Relaxed structures from a DFT study of Al on C's site next to B on C's site in C (Fd-3m)

They can include metastable forms, forms that only their symmetry keeps from distorting, and reference structures, such as a clean host or a free molecule. Many lattices were held, and may come from another functional. Learned potentials proposed many of the starting structures, and made any amorphous part.

A supercell with the defect (1 Al, 1 B and 94 C atoms, charge -1, net moment 1 μB), relaxed in r2SCAN:
96
Lattice="-7.1196 3.5598 3.5598 -7.1196 -5.3397 1.7799 0 1.7799 8.8994" pbc="T T T"
C -4.004 -2.227 1.332
C -2.224 -0.444 1.327
C -6.678 -4.896 2.224
C -4.901 -3.134 2.207
C -3.104 -1.335 2.209
C -1.344 0.439 2.224
C -4.882 0.463 2.207
C -7.576 -4.012 3.114
C -5.824 -2.267 3.072
C -7.555 -0.442 3.123
C -3.965 -0.41 3.078
C -5.776 1.338 3.115
C -2.216 1.342 3.115
B -5.094 -1.139 3.807
C -10.235 -3.119 3.996
C -6.694 -3.132 4
C -8.453 -1.335 4.001
C -6.684 0.469 4.014
C -3.1 0.461 4.004
C -8.456 2.235 4.006
C -4.893 2.223 4.004
C -11.118 -2.24 4.878
C -7.562 -2.223 4.894
Al -4.022 -2.203 4.875
C -9.338 -0.45 4.883
C -5.815 -0.404 4.938
C -2.188 -0.405 4.917
C -7.561 1.348 4.882
C -4.001 1.337 4.897
C -5.783 3.113 4.894
C -8.449 -3.113 5.784
C -10.238 -1.366 5.754
C -6.685 -1.332 5.8
C -8.431 0.448 5.758
C -4.895 0.463 5.804
C -1.309 0.473 5.787
C -6.678 2.226 5.786
C -3.115 2.226 5.786
C -2.999 -1.189 5.907
C -11.106 -0.486 6.63
C -9.314 1.31 6.634
C -7.555 -3.995 6.682
C -9.339 -2.233 6.669
C -5.815 -2.241 6.711
C -7.563 -0.45 6.677
C -3.981 -0.4 6.715
C -5.781 1.345 6.683
C -2.22 1.347 6.683
C -7.579 3.1 6.677
C -10.126 0.321 7.419
C -6.69 -3.11 7.594
C -8.441 -1.357 7.571
C -12.018 -1.342 7.563
C -4.894 -1.332 7.572
C -6.676 0.444 7.566
C -3.119 0.477 7.598
C -8.46 2.215 7.564
C -4.899 2.231 7.572
C -6.702 3.978 7.562
C -9.329 -0.469 8.427
C -11.126 -2.224 8.453
C -7.566 -2.236 8.465
C -12.942 -0.482 8.472
C -5.783 -0.445 8.456
C -7.567 1.333 8.452
C -0.444 1.337 8.455
C -4.003 1.352 8.47
C -5.788 3.11 8.458
C -10.245 -1.333 9.339
C -6.681 -1.337 9.343
C -8.467 0.448 9.332
C -4.897 0.446 9.347
C -6.676 2.222 9.346
C -8.462 -3.108 9.354
C -3.122 2.234 9.35
C -12.154 0.329 9.46
C -9.352 -2.221 10.234
C -5.783 -2.233 10.224
C -7.583 -0.443 10.216
C -5.785 1.333 10.23
C -7.552 3.12 10.24
C -4.006 3.119 10.23
C -11.149 -0.464 10.253
C -9.321 1.361 10.257
C -12.011 -1.35 11.139
C -8.466 -1.334 11.119
C -6.701 0.433 11.1
C -10.241 0.451 11.123
C -8.434 2.225 11.148
C -6.67 4.007 11.13
C -12.901 -0.449 12.019
C -9.345 -0.442 12.008
C -11.122 1.337 12.013
C -9.339 3.123 12.023
C -12.015 0.438 12.899
C -10.234 2.225 12.904

A supercell with the defect (1 Al, 1 B and 94 C atoms, charge -1, net moment 1 μB), relaxed in HSE06:
96
Lattice="-7.1196 3.5598 3.5598 -7.1196 -5.3397 1.7799 0 1.7799 8.8994" pbc="T T T"
C -4.005 -2.227 1.332
C -2.224 -0.444 1.327
C -6.678 -4.896 2.224
C -4.901 -3.134 2.206
C -3.104 -1.335 2.208
C -1.344 0.439 2.224
C -4.882 0.463 2.206
C -7.576 -4.013 3.114
C -5.827 -2.269 3.07
C -7.554 -0.442 3.123
C -3.963 -0.407 3.076
C -5.776 1.338 3.115
C -2.216 1.342 3.115
B -5.097 -1.137 3.804
C -10.235 -3.119 3.996
C -6.694 -3.132 4
C -8.453 -1.335 4.001
C -6.684 0.469 4.014
C -3.1 0.461 4.004
C -8.456 2.235 4.005
C -4.892 2.223 4.004
C -11.118 -2.24 4.878
C -7.562 -2.223 4.894
Al -4.021 -2.204 4.877
C -9.338 -0.45 4.883
C -5.817 -0.402 4.94
C -2.187 -0.404 4.916
C -7.561 1.348 4.882
C -4.001 1.337 4.897
C -5.783 3.113 4.894
C -8.449 -3.113 5.784
C -10.238 -1.366 5.754
C -6.685 -1.332 5.8
C -8.43 0.448 5.758
C -4.895 0.463 5.805
C -1.309 0.474 5.787
C -6.678 2.226 5.785
C -3.115 2.226 5.786
C -2.997 -1.187 5.909
C -11.107 -0.487 6.629
C -9.314 1.311 6.633
C -7.554 -3.994 6.682
C -9.339 -2.233 6.669
C -5.816 -2.24 6.712
C -7.564 -0.45 6.677
C -3.982 -0.399 6.716
C -5.781 1.345 6.684
C -2.22 1.346 6.683
C -7.579 3.1 6.677
C -10.124 0.319 7.416
C -6.69 -3.11 7.594
C -8.441 -1.357 7.571
C -12.017 -1.342 7.563
C -4.894 -1.332 7.571
C -6.676 0.444 7.566
C -3.119 0.477 7.598
C -8.46 2.216 7.564
C -4.899 2.231 7.572
C -6.703 3.978 7.562
C -9.328 -0.47 8.427
C -11.126 -2.224 8.453
C -7.566 -2.236 8.466
C -12.944 -0.483 8.471
C -5.784 -0.445 8.456
C -7.567 1.333 8.452
C -0.444 1.337 8.455
C -4.003 1.352 8.471
C -5.788 3.11 8.458
C -10.245 -1.333 9.339
C -6.681 -1.337 9.342
C -8.467 0.448 9.332
C -4.897 0.446 9.347
C -6.677 2.222 9.346
C -8.461 -3.109 9.354
C -3.122 2.234 9.35
C -12.156 0.327 9.462
C -9.353 -2.221 10.235
C -5.783 -2.234 10.223
C -7.583 -0.443 10.216
C -5.785 1.333 10.231
C -7.552 3.12 10.24
C -4.006 3.119 10.23
C -11.149 -0.465 10.254
C -9.32 1.36 10.258
C -12.012 -1.35 11.14
C -8.466 -1.334 11.119
C -6.702 0.433 11.099
C -10.24 0.451 11.122
C -8.434 2.225 11.148
C -6.67 4.007 11.13
C -12.901 -0.449 12.018
C -9.345 -0.442 12.008
C -11.122 1.337 12.014
C -9.339 3.123 12.023
C -12.015 0.438 12.899
C -10.234 2.225 12.904

A supercell with the defect (1 Al, 1 B and 94 C atoms, charge -1, net moment 1 μB), relaxed in PBEsol:
96
Lattice="-7.1196 3.5598 3.5598 -7.1196 -5.3397 1.7799 0 1.7799 8.8994" pbc="T T T"
C -4.004 -2.227 1.333
C -2.223 -0.443 1.326
C -6.678 -4.896 2.224
C -4.901 -3.134 2.206
C -3.104 -1.335 2.209
C -1.344 0.439 2.224
C -4.883 0.462 2.207
C -7.576 -4.013 3.114
C -5.826 -2.27 3.07
C -7.553 -0.442 3.123
C -3.962 -0.408 3.077
C -5.776 1.338 3.115
C -2.215 1.342 3.115
B -5.101 -1.132 3.799
C -10.235 -3.119 3.996
C -6.694 -3.132 4
C -8.452 -1.336 4.001
C -6.683 0.469 4.014
C -3.1 0.461 4.004
C -8.456 2.235 4.005
C -4.892 2.223 4.004
C -11.118 -2.241 4.877
C -7.56 -2.223 4.894
Al -4.025 -2.199 4.872
C -9.338 -0.45 4.883
C -5.816 -0.403 4.942
C -2.188 -0.405 4.916
C -7.56 1.348 4.882
C -4.001 1.337 4.897
C -5.783 3.113 4.894
C -8.448 -3.112 5.784
C -10.238 -1.367 5.753
C -6.685 -1.332 5.801
C -8.43 0.447 5.757
C -4.895 0.463 5.805
C -1.309 0.474 5.787
C -6.678 2.226 5.786
C -3.115 2.226 5.786
C -2.995 -1.185 5.912
C -11.108 -0.487 6.629
C -9.314 1.311 6.634
C -7.554 -3.994 6.682
C -9.339 -2.233 6.669
C -5.815 -2.24 6.712
C -7.564 -0.45 6.678
C -3.982 -0.4 6.716
C -5.781 1.345 6.684
C -2.22 1.346 6.683
C -7.58 3.099 6.677
C -10.122 0.317 7.414
C -6.69 -3.11 7.595
C -8.441 -1.357 7.571
C -12.018 -1.341 7.563
C -4.894 -1.332 7.571
C -6.676 0.445 7.567
C -3.119 0.478 7.599
C -8.461 2.215 7.564
C -4.899 2.231 7.573
C -6.703 3.978 7.562
C -9.33 -0.469 8.428
C -11.126 -2.224 8.453
C -7.566 -2.236 8.466
C -12.943 -0.482 8.47
C -5.783 -0.444 8.456
C -7.567 1.333 8.453
C -0.444 1.337 8.455
C -4.003 1.353 8.471
C -5.788 3.111 8.458
C -10.245 -1.333 9.339
C -6.681 -1.337 9.343
C -8.468 0.448 9.332
C -4.897 0.446 9.347
C -6.677 2.222 9.346
C -8.462 -3.109 9.355
C -3.122 2.235 9.351
C -12.157 0.325 9.464
C -9.353 -2.221 10.235
C -5.783 -2.234 10.223
C -7.584 -0.443 10.215
C -5.785 1.333 10.231
C -7.552 3.12 10.241
C -4.005 3.119 10.23
C -11.147 -0.464 10.253
C -9.32 1.359 10.258
C -12.011 -1.35 11.14
C -8.466 -1.334 11.119
C -6.701 0.434 11.099
C -10.24 0.451 11.122
C -8.434 2.225 11.148
C -6.67 4.006 11.13
C -12.9 -0.45 12.018
C -9.345 -0.442 12.008
C -11.122 1.336 12.013
C -9.339 3.123 12.023
C -12.015 0.438 12.899
C -10.234 2.225 12.904

A supercell with the defect (1 Al, 1 B and 94 C atoms, charge -1, net moment 1 μB), relaxed in RPBE:
96
Lattice="-7.1196 3.5598 3.5598 -7.1196 -5.3397 1.7799 0 1.7799 8.8994" pbc="T T T"
C -4.004 -2.227 1.333
C -2.224 -0.444 1.327
C -6.678 -4.896 2.224
C -4.901 -3.134 2.207
C -3.104 -1.335 2.209
C -1.344 0.439 2.224
C -4.883 0.462 2.207
C -7.575 -4.013 3.114
C -5.825 -2.269 3.071
C -7.554 -0.442 3.123
C -3.963 -0.409 3.078
C -5.776 1.338 3.115
C -2.215 1.342 3.115
B -5.1 -1.133 3.8
C -10.235 -3.119 3.996
C -6.693 -3.132 4
C -8.452 -1.336 4.001
C -6.683 0.468 4.014
C -3.1 0.46 4.004
C -8.456 2.235 4.005
C -4.892 2.223 4.004
C -11.118 -2.241 4.878
C -7.561 -2.223 4.894
Al -4.026 -2.198 4.871
C -9.338 -0.45 4.883
C -5.815 -0.404 4.94
C -2.188 -0.406 4.916
C -7.56 1.348 4.882
C -4.001 1.337 4.897
C -5.783 3.113 4.894
C -8.448 -3.113 5.784
C -10.237 -1.367 5.754
C -6.684 -1.332 5.8
C -8.43 0.447 5.758
C -4.895 0.463 5.805
C -1.309 0.474 5.787
C -6.678 2.226 5.786
C -3.115 2.226 5.786
C -2.997 -1.187 5.909
C -11.108 -0.486 6.63
C -9.315 1.311 6.634
C -7.554 -3.994 6.682
C -9.339 -2.233 6.669
C -5.815 -2.24 6.711
C -7.563 -0.45 6.678
C -3.982 -0.401 6.716
C -5.781 1.345 6.684
C -2.22 1.346 6.683
C -7.58 3.099 6.677
C -10.124 0.319 7.416
C -6.69 -3.11 7.594
C -8.441 -1.357 7.571
C -12.017 -1.341 7.563
C -4.894 -1.332 7.571
C -6.676 0.445 7.567
C -3.119 0.477 7.599
C -8.461 2.215 7.564
C -4.899 2.231 7.572
C -6.703 3.978 7.562
C -9.33 -0.469 8.429
C -11.126 -2.224 8.453
C -7.566 -2.236 8.466
C -12.942 -0.482 8.47
C -5.783 -0.445 8.456
C -7.567 1.333 8.453
C -0.444 1.337 8.455
C -4.003 1.352 8.471
C -5.788 3.11 8.458
C -10.245 -1.332 9.339
C -6.681 -1.337 9.343
C -8.468 0.448 9.332
C -4.897 0.446 9.347
C -6.677 2.222 9.346
C -8.462 -3.109 9.355
C -3.122 2.235 9.35
C -12.155 0.327 9.462
C -9.353 -2.221 10.235
C -5.783 -2.234 10.224
C -7.583 -0.443 10.216
C -5.785 1.333 10.231
C -7.552 3.12 10.241
C -4.005 3.119 10.23
C -11.147 -0.464 10.252
C -9.321 1.359 10.257
C -12.012 -1.35 11.139
C -8.465 -1.334 11.119
C -6.701 0.434 11.1
C -10.24 0.451 11.122
C -8.434 2.225 11.148
C -6.67 4.006 11.13
C -12.9 -0.449 12.018
C -9.345 -0.442 12.008
C -11.122 1.336 12.013
C -9.339 3.123 12.023
C -12.015 0.438 12.899
C -10.234 2.225 12.904
